DFT results

[LAK on r2SCAN geometries] InGaZnO4 (amorphous, low density, 5.53 g/cm³), In atom (bonded to 5 O; to 6 O without the defect; 2.47 Å from the defect) at an O vacancy (charge +2; the missing O was bonded to 2 In and 1 Ga; nearest metals In at 2.5 Å, Ga at 3.0 Å, In at 3.0 Å, Zn at 3.1 Å and In at 3.3 Å) (remark: such values missed their lab check, which had only other elements; a learned potential made the glass): ¹¹⁵In quadrupole coupling C_Q (eQV_zz/h) = 242 MHz
[transition-state theory on r2SCAN+rVV10] bare copper(111), reaction [C6H6N]* + RuCp2 → C5H5* + [C6H6N]Ru(C5H5) (RuCp2 = bis(cyclopentadienyl)ruthenium) at a full inhibitor layer of aniline (bound by aniline → C6H6N* + ½ H2; 5.4 per nm²), less one molecule per cell,, 10 Pa gas pressure, 1.48 nm² cell (remark: not checked against measurements; a higher saddle may lie on the way; a lower path may exist; an inhibitor lifts off the surface, over an unknown barrier; from a constrained structure, not a true saddle; with estimated vibrations): log10 of the pre-exponential factor for the reaction from the adsorbed state in s⁻¹ at 250 °C = 12.7, log10(k/s⁻¹) from the adsorbed state at 250 °C = -24.9
[PBEsol ΔSCF on r2SCAN+rVV10 geometries] HfO2(-111) (monoclinic, clean surface), N atom (bonded to 2 C and Hf) of intact adsorbed HfCp(NMe2)3, 0.76 nm⁻² coverage (remark: its lab check passed, but had no case like this): N 1s core ionization energy (relative to the vacuum level of the surface with no adsorbate, calibrated using one experimental peak) = 402.65 eV
[r2SCAN meta-GGA] Al in Fm-3m, constant hydrostatic P = −2 GPa, (111)[11-2] shear, other σ_ij relaxed, stress and strain referenced to the state under P alone: lowest phonon frequency at 10.5% shear strain (small-supercell wavevectors, translational modes excluded, negative if imaginary) = 2.51 THz, lowest phonon frequency at 14% shear strain (small-supercell wavevectors, translational modes excluded, negative if imaginary) = 1.21 THz
[RPBE at r2SCAN's lattice] sapphire (Al2O3), Al-site C adjacent to Al-site Ca (C_{Al}–Ca_{Al}), charge 0, C1 symmetry, local vibrational mode: the highest of 3, mainly a stretch of O-C (remark: its lab check passed, but had no case like this): ν_harm = 1562 cm⁻¹
[r2SCAN meta-GGA] a-In–Ga–Zn–O with cation ratio In:Ga:Zn = 4:2:3, O atom (bonded to 3 In and 1 Ga; 3.17 Å from the defect) at interstitial H (charge -1; as H on metal; nearest metals In at 1.9 Å, In at 1.9 Å, Zn at 3.5 Å, Zn at 3.5 Å and In at 3.6 Å) (remark: not checked against measurements; a learned potential made the glass; usually not the lowest form at this charge; includes a lasting rearrangement of the glass; without the cell's charged background, about 0.2 eV higher per unit of positive charge; with the core hole its sign may differ): initial-state chemical shift of the O 1s binding energy from its mean in the defect-free film = 0.12 eV, O 1s binding energy shift in the initial-state approximation, relative to the same atom without the defect = -0.19 eV
[LC-ωPBE-D3(BJ)/SMD//B3LYP-D4] rupture of the Si–O bond of Si(OSiH3)(OH)2-OSiH3 (a molecular model of SiO2) by H2PO4⁻-assisted water attack in aqueous medium, explicit solvation by 3 further H2O, 1 mol dm⁻³ etchant, by an associative mechanism (remark: this method missed its lab check): maximum Gibbs energy rise from the reactants or any minimum to a later transition state at 25 °C = 60.2 kJ mol⁻¹, common logarithm of the transition-state theory (TST) rate per bond per second in 1 molar etchant at 25 °C = 2.2
[rev-vdW-DF2] the reaction CHC* → CH* + C* on Si-terminated TiSi(210) (axes b < c < a) (remark: not checked against measurements; the surface itself rearranges): reaction energy for separately adsorbed reactants and products = 0.58 eV
[DFT (PBEsol)] TiO2 (rutile), (100) film clamped to the lattice of IrO2, space group Pnn2, the ideal rutile cell's axes, single domain at 0 K and fixed strain (remark: the same calculation in r2SCAN+rVV10 missed its lab check; the cell is polar, so this may be a frozen ferroelectric's response; undoped rutile TiO2 comes out much too soft): ⟨ε_s⟩ = 60.7, out-of-plane static κ = 73.9, total (electronic + ionic) dielectric constant along a = 73.9, static dielectric constant along b = 68.7, static ε_r along c = 39.4
[rev-vdW-DF2] NH2N* → NHN* + H* on Ru(0001) (remark: this method missed its lab check): energy barrier for the surface reaction from the adsorbed initial state = 1.07 eV
[PBEsol on HSE06 geometries] wurtzite GaN, F interstitial adjacent to a H interstitial (F_{i}–H_{i}), charge +1, spin 1/2, about C1 symmetry, nucleus: Ga with 4 N at 1.90 to 1.94 Å, 1.9 Å from the atom with the most spin (remark: a lower, rearranged state exists; the isotropic part lacks core polarization): ⁶⁹Ga isotropic hyperfine coupling = -69.0 MHz, ⁶⁹Ga anisotropic hyperfine parameter b (A∥ = a + 2b) = 3.65 MHz
[rev-vdW-DF2//r2SCAN+rVV10] NiAl(110) + 8.7 H/nm² (adsorbed on the bare surface), removal of one surface atom as Ni(g), surface unit cell of 0.92 nm² (remark: not checked against measurements; an upper bound): minimum removal energy over the sites sampled, any ligands coming from the surface = 5.49 eV
[r2SCAN meta-GGA] a-In–Ga–Zn–O with cation ratio In:Ga:Zn = 5:1:6, In atom (with a share of the trapped electrons; neighbours O at 2.10, 2.21, 2.26 and 2.60 Å; nearest metal In at 2.86 Å; 4.55 Å from the defect) at interstitial H (charge -1; as a hydroxyl; nearest metals Zn at 2.4 Å, Zn at 2.5 Å, In at 2.6 Å, In at 2.6 Å and In at 3.1 Å) (remark: a learned potential made the glass; it may ionize in a larger cell; metals trap two of the electrons, and in HSE06 such forms are almost never as stable as charge +1; includes a lasting rearrangement of the glass): s-electron gain inside the atomic sphere vs. the same atom with no defect = 0.17
[r2SCAN meta-GGA] Ta solutes at the coherent Σ3 (112) twin, tilt axis [1-10], in bcc Mo, substitutional (Mo replaced), solute loading 8.22 atoms per nm² (remark: the solute's site lies off the boundary plane): min. Ta-Ta interatomic distance, d_min = 2.73 angstrom, smallest distance between an tantalum atom and any molybdenum atom = 2.81 angstrom, Bader charge of the Ta solute = 0.46 e, additional expansion perpendicular to the boundary plane vs. the clean boundary = 0.11 angstrom
[HSE06 on r2SCAN geometries] amorphous indium zinc oxide with an atomic In:Zn ratio of 1:3, In atom (bonded to 5 O; 2.89 Å from the defect) at interstitial H (charge -1; as a hydroxyl; nearest metals Zn at 2.4 Å, Zn at 2.5 Å, Zn at 2.6 Å, Zn at 2.6 Å and Zn at 2.7 Å) (remark: such values missed their lab check, which had only other elements; a learned potential made the glass; it may ionize in a larger cell; metals trap two of the electrons, and in HSE06 such forms are almost never as stable as charge +1; the sign means little, as η is near 1): ¹¹⁵In quadrupole coupling C_Q (eQV_zz/h) = 93 MHz
[r2SCAN+rVV10//rev-vdW-DF2] dissociation of adsorbed SiFI2 into SiFI* and I* on Si-terminated NiSi2(111) (remark: the same calculation in rev-vdW-DF2 missed its lab check): energy barrier for the surface reaction from the adsorbed initial state = 0.72 eV
[RPBE-D3//r2SCAN+rVV10] Si2Cl6/α-quartz SiO2(0001) (bare, Si–O–Si-terminated), undissociated, 0.70 molecules/nm² (remark: not checked against measurements): binding energy to the surface (negative if bound) = -0.44 eV
[r2SCAN meta-GGA] W→Ir substitution (W in place of Ir) at the Σ3 (112)[1-10] symmetric tilt GB in CsCl-structure IrAl, ground-state solute position, one solute per 0.88 nm² of boundary: shortest W–Al interatomic distance involving the solute = 2.57 angstrom, shortest W–Ir interatomic distance involving the solute = 2.99 angstrom, Bader charge of the W solute = -2.18 e, Hirshfeld magnetic moment of the W solute = 0.00 Bohr magnetons, W solute Voronoi volume = 14.3 Å³
[LAK on r2SCAN geometries] amorphous indium zinc oxide with an atomic In:Zn ratio of 2:1, O atom (bonded to 4 In; to 3 In without the defect; 3.34 Å from the defect) at interstitial H (charge -1; as H on metal; nearest metals In at 1.8 Å, In at 1.9 Å, Zn at 2.9 Å, In at 3.0 Å and Zn at 3.4 Å) (remark: such values missed their lab check; a learned potential made the glass; usually not the lowest form at this charge): electric quadrupole coupling constant C_Q of the O-17 nucleus = 2.00 MHz
[B2GP-PLYP-D3(BJ)//ωB97X-D3(BJ)] the gas-phase dissociative electron attachment e⁻ + Ru(EtCp)(CO) → Ru(EtCp)⁻ + CO (remark: not checked against measurements; a ground state's spin is unsure): thermochemical onset at 0 K = 2.04 eV
[r2SCAN+rVV10] anatase cell of 16 TiO2 units in which lanthanum replaces 2 of the titanium atoms and 1 oxygen atom is missing, lowest in energy of the arrangements tried, cell shape and volume relaxed, space group P1 (remark: not checked against measurements; the anatase cell is partly reconstructed; functionals give different space groups): O contribution to the valence band maximum = 0.96, titanium character of the conduction-band-edge states = 0.94, oxygen character of the conduction-band-edge states = 0.05
[ωB97M-V//ωB97X-D3(BJ)] gaseous Sc(NHMe)2, name: bis(methylamido)scandium (remark: not checked against measurements): AEA = 0.65 eV
[PBE0-D3(BJ)//ωB97X-D3(BJ)] reactant-side complex on the gas-phase abstraction pathway from IrCl(CO)3 + H to Ir(CO)3 + HCl, doublet state (remark: not checked against measurements; strong spin-orbit coupling is left out): ΔH(298 K) relative to separated reactants = -151.1 kJ mol⁻¹
[r2SCAN+rVV10] AlN(10-10) surface with each top-layer Al capped by one NH2 and each top-layer N by one H, band of the symmetric N-H stretch of weakly hydrogen-bonded NH2 bonded to Al and Hf (one mode per cell) at the reacting site after the step N-H* + Hf(NEtMe)4 → N-Hf(NEtMe)3* + HNEtMe, 0.9 nm² supercell (remark: not checked against measurements; noisy force constants; the product may have lower forms): surface-normal component of the infrared intensity per cell = 1.2 km/mol